First-principles data

Calculations on the reaction Cu(P(CH3)3)(Cp)* → Cu(P(CH3)3)* + (Cp)* on Al-terminated θ-CuAl2(001) precovered with 21.9 Cu per nm² (1.83 nm² cell) with rev-vdW-DF2 (remark: the layer has a lower arrangement that the search missed; the saddle has no imaginary mode on a rigid slab; the layer is metastable) yield a Cu-C distance in the transition state (breaking bond) of 2.81 Å, a net Bader charge on the adsorbate in the transition state of -0.02 e and a zero-point correction to the forward barrier of 0.00 eV.